{"compound": "AlLi2Pt", "space_group": "F-43m", "method": "GGA-PBE", "mass per unit volume [g/cm3]": 7.07, "energy above the lowest-energy combination of other phases [meV/atom]": -71, "energy of cohesion [eV per atom]": 3.75, "electronic density of states at the Fermi level N(EF) [per eV per atom]": 0.35}
{"compound": "LaIr2Si2", "space_group": "I4/mmm", "method": "r²SCAN", "mass per unit volume [g/cm3]": 10.90, "energy above the lowest-energy combination of other phases [meV/atom]": -89, "energy of cohesion [eV per atom]": 6.63, "electronic density of states at the Fermi level N(EF) [per eV per atom]": 0.31}
{"compound": "CsZn2(BO3)F2", "space_group": "P321", "method": "r²SCAN+rVV10", "mass per unit volume [g/cm3]": 3.88, "energy of cohesion [eV per atom]": 4.69}
{"compound": "MnN5Ta4", "space_group": "Cmcm", "method": "r²SCAN", "mass per unit volume [g/cm3]": 13.38, "energy above the lowest-energy combination of other phases [meV/atom]": 43, "energy of cohesion [eV per atom]": 7.08, "electronic density of states at the Fermi level N(EF) [per eV per atom]": 0.08}
{"compound": "ilmenite-type Cl3MnNa", "method": "GGA-PBE", "mass per unit volume [g/cm3]": 2.55, "energy above the lowest-energy combination of other phases [meV/atom]": 13, "energy of cohesion [eV per atom]": 3.26, "experiment": "density = 2.62 g/cm³ (ilmenite type, 293 K, immersion in toluene)"}
{"compound": "CoLa2NiO6", "space_group": "R-3", "method": "r²SCAN+U", "mass per unit volume [g/cm3]": 7.13, "energy above the lowest-energy combination of other phases [meV/atom]": -12}
{"compound": "BiBr5Ca4", "space_group": "C2/m", "method": "r²SCAN", "mass per unit volume [g/cm3]": 3.74, "energy above the lowest-energy combination of other phases [meV/atom]": 21, "energy of cohesion [eV per atom]": 3.72}
{"compound": "FeRbS2", "space_group": "C2/c", "method": "GGA-PBE", "mass per unit volume [g/cm3]": 3.13, "energy above the lowest-energy combination of other phases [meV/atom]": -59, "energy of cohesion [eV per atom]": 3.82, "experiment": "density = 3.21 g/cm³ (X-ray density, X-ray diffraction)"}
{"compound": "Co2O5S", "space_group": "I4_1/amd", "method": "r²SCAN+rVV10", "mass per unit volume [g/cm3]": 4.32}
{"compound": "CoF6K2Mn", "space_group": "Fm-3m", "method": "r²SCAN", "mass per unit volume [g/cm3]": 3.66, "energy above the lowest-energy combination of other phases [meV/atom]": -3, "energy of cohesion [eV per atom]": 4.31}
{"compound": "MgWMoO4", "space_group": "Ima2", "method": "r²SCAN+U", "mass per unit volume [g/cm3]": 7.28, "energy above the lowest-energy combination of other phases [meV/atom]": 124}
{"compound": "vacancy-ordered double perovskite Cs2SnBr6", "space_group": "Fm-3m", "method": "r²SCAN+rVV10", "mass per unit volume [g/cm3]": 4.58, "energy above the lowest-energy combination of other phases [meV/atom]": -88, "energy of cohesion [eV per atom]": 3.01}
{"compound": "Ge3B4O8Te4", "space_group": "I-4", "method": "GGA-PBE", "mass per unit volume [g/cm3]": 2.43, "energy above the lowest-energy combination of other phases [meV/atom]": 44, "energy of cohesion [eV per atom]": 5.20}
{"compound": "O5V2", "space_group": "P-3m1", "system": "without spin polarization", "method": "r²SCAN", "mass per unit volume [g/cm3]": 2.25, "energy of cohesion [eV per atom]": 5.78, "experiment": "O5V2 (Pmmn): density = 3.357 g/cm³, cohesive energy = 5.6292 eV per atom (0 K)"}
{"compound": "Al2C12Sr3", "space_group": "P-6m2", "method": "r²SCAN+rVV10", "mass per unit volume [g/cm3]": 3.27, "energy above the lowest-energy combination of other phases [meV/atom]": -5, "energy of cohesion [eV per atom]": 6.37, "electronic density of states at the Fermi level N(EF) [per eV per atom]": 0.22}
{"compound": "pyrochlore KO6Os2", "method": "GGA-PBE", "mass per unit volume [g/cm3]": 6.48, "energy above the lowest-energy combination of other phases [meV/atom]": 12, "energy of cohesion [eV per atom]": 5.26, "electronic density of states at the Fermi level N(EF) [per eV per atom]": 0.30}